First-principles data

* ideal beta-cristobalite germanium dioxide, -2% biaxial strain in the (110) plane: AM05 E_strained − E_unstrained 8.261 meV/atom, ⟨σ∥⟩ (tension positive) -3.084 GPa
* W2MoO9 (P-3m1), +1.2% biaxial strain in the (11-20) plane: PBEsol E_strained − E_unstrained 4.285 meV/atom, ⟨σ∥⟩ (tension positive) 4.563 GPa
* B2 C2 Mn1 Rh3 (#187): r2SCAN electronic DOS in a window of about ±0.2 eV centered on the Fermi energy 0.267 states/eV per atom
* Mg2Pb (Fm-3m): PBE (remark: without LO-TO splitting) maximum zone-center phonon frequency (no LO-TO splitting) 194 cm-1